Computed values

Formula  Space group  Method  Remark  Result
Sr2FeWO6  P1  r2SCAN+U  -  net moment 0.00 μB/atom
monoclinic Cs2FeGaS4 (cesium iron gallium sulfide)  C2  r2SCAN+rVV10  -  net moment 0.00 μB/atom
trigonal Rb2Te (rubidium telluride)  P-3m1  r2SCAN+rVV10  -  energy of formation -1.07 eV/atom
tetragonal Cu3In3SiSe8  P-4  r²SCAN  -  electronic permittivity by r2SCAN 8.86
rhombohedral Mn2Fe3VO8 (manganese iron vanadium oxide)  R-3m  r2SCAN+U  -  computed least direct gap 0.84 eV
monoclinic Be2Fe(PO4)2  C2  r2SCAN+U  the magnetic order is undecided  largest atomic moment 3.49 μB; magnetisation 0.34 T; lead of parallel spins over the best other order 0.0 meV per magnetic atom
orthorhombic La2B3C5  Amm2  GGA-PBE  -  net moment 0.00 μB/atom
trigonal K3OsO5 (potassium osmium oxide)  P3121  r²SCAN  the magnetic order is undecided  net moment 0.11 μB/atom